Computed values

Q: What does r2SCAN meta-GGA give for Ni₆Cu₅Al (#71)?
A: The field gradient Vzz (Al) is -0.83 ×10²¹ V/m², the field gradient's asymmetry (Al) is 0.14, the quadrupole coupling size (Al) is 2.95 MHz and the highest NQR line (Al) is 0.881 MHz.

Task: estimate the r2SCAN meta-GGA result for MgIrCu (#74).
Answer: field gradient Vzz (Mg) -1.02 ×10²¹ V/m², field gradient's asymmetry (Mg) 0.82, quadrupole coupling size (Mg) 4.89 MHz, highest NQR line (Mg) 1.33 MHz, field gradient Vzz (Cu) -6.44 ×10²¹ V/m² and field gradient's asymmetry (Cu) 0.21